crystal, space group, system, method, "distance from W to its nearest atom (in the bulk, charge 0) [Å]", "Löwdin charge of W (in the bulk, charge 0) [e]", "Hirshfeld moment of W (in the bulk, charge 0) [μB]", "relaxation volume (in the bulk, charge 0) [Å³]"
elemental silicon, "Fd-3m, no. 227", "Si-site W impurity at the 30-degree Shockley partial dislocation, Burgers vector 1/6⟨112⟩, line along ⟨110⟩, glide plane (111), core structure: glide set, with its core atoms paired along the line, one defect per 15.4 Å of line", r²SCAN, 2.44, 0.45, 1.46, 6.2